Calculated properties

Crystal & Space group & Functional & Remark & Mixing energy relative to MgV$_2$O$_6$ and MgV$_2$S$_6$ in the C2/m structure [meV per atom] \\
\hline
MgO$_2$S$_4$V$_2$ & #8 & PBEsol & doubtful: the cell and its end members may not have kept one structure & 61.14 \\